With r2SCAN, we obtain for TbNi2Si2 (I4/mmm) a ρ(300 K) of 17.0 uOhm cm.

With r2SCAN, we obtain for ZnEuAsF (P4/nmm) a net magnetic moment μ of 0.00 μB/atom.